r2SCAN+D3(BJ) predicts that Te_Se (site 1 of 3) in Hf₂SSe₃ (Pm) (1/12 substitution) has a length of lattice vector a of 6.212 Å, a lattice constant b of 3.726 Å, a c of 6.452 Å, an average of the 3 shortest interatomic distances from the doping site of 2.869 Å and a volumetric strain based on volume per atom of 1.942 %. PBE+D3(BJ) gives Bi₂SSe₂ (R3̄m) a length of lattice vector a of 4.092 Å, a c of 28.04 Å, a crystal density of 7.448 g/cm3, an average nearest-neighbor distance ⟨d_NN⟩ of 2.876 Å and an average interlayer spacing of 9.348 Å. DFT-r2SCAN predicts that CoWP (Pnma) has a length of lattice vector a of 5.756 Å, a lattice constant b of 3.730 Å, a c of 6.685 Å, a crystal density of 12.67 g/cm3, an average nearest-neighbor distance ⟨d_NN⟩ of 2.231 Å and a closest atom–atom distance of 2.167 Å. DFT-PBE gives ScRuFe2O6 (R3) (remark: doubtful) a length of lattice vector a of 5.115 Å and a c of 14.28 Å. DFT-PBEsol gives Hg_Ga in GaAlB₂N₄ (P3m1) (1/4 substitution) a length of lattice vector a of 2.862 Å, a c of 9.678 Å, an average of the 4 shortest interatomic distances from the doping site of 2.097 Å and a volumetric strain based on volume per atom of 2.430 %. DFT-r2SCAN gives Ge₃Si₅ (Pm) a length of lattice vector a of 6.752 Å, a lattice constant b of 3.907 Å and a c of 6.755 Å. DFT-PBEsol predicts that NiSi₂ (nickel disilicide) (P3̄m1) has a length of lattice vector a of 2.853 Å, a c of 5.278 Å, a crystal density of 5.127 g/cm3, an average nearest-neighbor distance ⟨d_NN⟩ of 2.346 Å and a closest atom–atom distance of 2.346 Å. In experiments on NiSi2 (cubic, Fm-3m), the density is 4.803 g/cm³. DFT-PBE gives In₃AlGa₂N₆ (P31m) a length of lattice vector a of 5.850 Å, a c of 5.540 Å, a crystal density of 6.017 g/cm3, an average nearest-neighbor distance ⟨d_NN⟩ of 1.986 Å and a closest atom–atom distance of 1.877 Å. DFT-PBEsol predicts that C15 ZrV₂ (Fd3̄m) has a length of lattice vector a of 7.257 Å. As measured, ZrV2 (Fd-3m) has a = 7.45 Å (C15). DFT-PBE predicts that tetragonal tungsten disilicide (I4/mmm) has a length of lattice vector a of 3.229 Å, a c of 7.869 Å, a crystal density of 9.714 g/cm3, an average nearest-neighbor distance ⟨d_NN⟩ of 2.613 Å and a closest atom–atom distance of 2.606 Å. Experimentally, it has a = 3.22, c = 7.87 Å (body-centered tetragonal, X-ray diffraction) and a density of 9.8 g/cm³. DFT-PBE gives InAl₃N₂P₂ (Pm) a length of lattice vector a of 5.907 Å, a lattice constant b of 3.584 Å, a c of 6.284 Å, a crystal density of 3.567 g/cm3, an average nearest-neighbor distance ⟨d_NN⟩ of 2.049 Å and a lattice parameter β (conventional cell) of 90.14 deg. DFT-PBE gives Cu2In2SSe3 (C2) a length of lattice vector a of 13.00 Å, a lattice constant b of 5.784 Å, a c of 5.789 Å and a lattice parameter β (conventional cell) of 116.4 deg. DFT-PBEsol gives calcite lutetium borate a length of lattice vector a of 4.921 Å and a c of 16.08 Å. As measured, it has a = 4.913, c = 16.214 Å (calcite type). DFT (LDA) predicts that Pd3Zn (P63/mmc) has a length of lattice vector a of 5.395 Å, a c of 4.388 Å, a crystal density of 11.55 g/cm3, an average nearest-neighbor distance ⟨d_NN⟩ of 2.678 Å and an average distance from Zn to its 12 nearest neighbors of 2.691 Å. DFT-PBEsol predicts that SnGeSi (P3m1) has a length of lattice vector a of 4.172 Å and a c of 10.21 Å. DFT-PBEsol gives In3Ga2As4Sb (Imm2) a length of lattice vector a of 4.238 Å, a lattice constant b of 4.256 Å, a c of 30.05 Å, a crystal density of 5.547 g/cm3, an average nearest-neighbor distance ⟨d_NN⟩ of 2.564 Å and a closest atom–atom distance of 2.503 Å.